Computed values

Task: estimate the the RPA on formation and cohesion (on r²SCAN's orbitals) result for C2 Hf1 Mo1 [R3m].
Answer: formation energy E_f at the RPA level -0.54 eV atom⁻¹ and E_coh (RPA) 7.26 eV atom⁻¹

Q: What does the RPA on formation and cohesion (on r²SCAN's orbitals) give for O1 Ru1 Zr3 [Cmcm] (remark: from hcp Zr)?
A: The formation energy E_f at the RPA level is -1.38 eV atom⁻¹.

Q: What does the RPA on formation and cohesion (on r²SCAN's orbitals) give for NaCl-type neodymium monotelluride?
A: The formation energy E_f at the RPA level is -1.46 eV atom⁻¹.
In the lab, NdTe (Fm-3m) shows a formation enthalpy of -72 kcal/mol (298 K).

Task: estimate the the RPA on formation and cohesion (on r²SCAN's orbitals) result for La2 O5 Sc2 [Imma].
Answer: formation energy E_f at the RPA level -3.40 eV atom⁻¹

Task: estimate the the RPA on formation and cohesion (on r²SCAN's orbitals) result for As1 Sc3 Te2 [R-3m] (remark: from grey As).
Answer: formation energy E_f at the RPA level -1.40 eV atom⁻¹

Task: estimate the the RPA on formation and cohesion (on r²SCAN's orbitals) result for LaNi2Ga5 [Immm].
Answer: formation energy E_f at the RPA level -0.55 eV atom⁻¹

Q: What does the RPA on formation and cohesion (on r²SCAN's orbitals) give for ditungsten trinitride [Cm]?
A: The formation energy E_f at the RPA level is -0.39 eV atom⁻¹ and the E_coh (RPA) is 6.63 eV atom⁻¹.

Q: What does the RPA on formation and cohesion (on r²SCAN's orbitals) give for Ga1 N1 Nb3 [Cmcm]?
A: The formation energy E_f at the RPA level is -0.77 eV atom⁻¹ and the E_coh (RPA) is 6.45 eV atom⁻¹.

Q: What does the RPA on formation and cohesion (on r²SCAN's orbitals) give for N4 Sc3 Ta1 [Cmmm]?
A: The formation energy E_f at the RPA level is -1.88 eV atom⁻¹ and the E_coh (RPA) is 6.75 eV atom⁻¹.

Q: What does the RPA on formation and cohesion (on r²SCAN's orbitals) give for Fe1 Pd8 [I4/mmm]?
A: The formation energy E_f at the RPA level is -0.14 eV atom⁻¹ and the E_coh (RPA) is 3.78 eV atom⁻¹.

Q: What does the RPA on formation and cohesion (on r²SCAN's orbitals) give for Co3 Fe2 Ge1 [P-3m1] (remark: from ferromagnetic hcp Co)?
A: The formation energy E_f at the RPA level is -0.14 eV atom⁻¹.

Q: What does the RPA on formation and cohesion (on r²SCAN's orbitals) give for Fe2GeSi [P4/mmm]?
A: The formation energy E_f at the RPA level is -0.07 eV atom⁻¹ and the E_coh (RPA) is 4.26 eV atom⁻¹.

Task: estimate the the RPA on formation and cohesion (on r²SCAN's orbitals) result for Pt7 Sn1 [Fm-3m] (remark: from white Sn).
Answer: formation energy E_f at the RPA level -0.22 eV atom⁻¹

Q: What does the RPA on formation and cohesion (on r²SCAN's orbitals) give for C1 Mo1 V1 [P3m1]?
A: The formation energy E_f at the RPA level is -0.34 eV atom⁻¹.

Task: estimate the the RPA on formation and cohesion (on r²SCAN's orbitals) result for Ca4Pd3Cu [Pmm2].
Answer: formation energy E_f at the RPA level -0.53 eV atom⁻¹ and E_coh (RPA) 3.05 eV atom⁻¹

Q: What does the RPA on formation and cohesion (on r²SCAN's orbitals) give for Co1 V1 [Pm-3m] (remark: from ferromagnetic hcp Co)?
A: The formation energy E_f at the RPA level is -0.06 eV atom⁻¹.

Task: estimate the the RPA on formation and cohesion (on r²SCAN's orbitals) result for C15 GdNi2.
Answer: formation energy E_f at the RPA level -0.38 eV atom⁻¹